DFT results

According to r²SCAN, H as an interstitial at the interface of Al(001) on Ge(001) (1.55×10¹⁴ per cm²) (remark: an idealized interface; this method failed its lab check) has an energy difference, interstitial in the Ge interior minus principal interface site of 1.19 eV, a ΔE (main interface site → interfacial interstitial site) of 0.00 eV, a relative total energy with the impurity replacing an interfacial Al atom, main interface site as zero of -0.07 eV and an energy difference, interstitial in the Al interior minus principal interface site of 0.31 eV.